Simulation summary

formula, space group, case, functional, density of states within about 0.4 eV of the Fermi energy [states/eV per atom]
Si2CGe, "R3m, #160", "P substituting for Ge (P_Ge), 25% P", DFT (PBEsol), 0.215